Computed values

r²SCAN+rVV10 gives NbS2Br2 in P-1 an average electron effective mass of 1.48 m_0.
r²SCAN+rVV10 gives Si2H2Te in Cmcm a computed band gap of 0.5 eV.
r²SCAN+rVV10 predicts that Lu2PtI2 in R-3m has an average volume per atom of 30 Å³ per atom.
HSE06 with spin-orbit coupling predicts that SnCdBi2O6 in R3 has a fraction of the CBM spin texture along a single axis (HSE06) of 62 %, a HSE06 spin-splitting energy ΔE at the CBM of 328 meV, an energy gap Eg from the HSE06 hybrid functional with spin–orbit interaction of 3.84 eV, a valence-band-edge spin splitting calculated with HSE06 of 9 meV, a HSE06 Rashba coefficient αR at the CBM of 1.06 eV Å and an overall proportion of CBM spin polarization along one axis from HSE06 of 61 %.